According to HSE06, Ag4Au2TaNbSe7S (space group Pm) (remark: doubtful: it includes the strain energy of another functional's geometry) has an energy of mixing from Ag4Au2TaNbS8 and Ag4Au2TaNbSe8 in the P-4m2 structure of -1.720 meV/atom.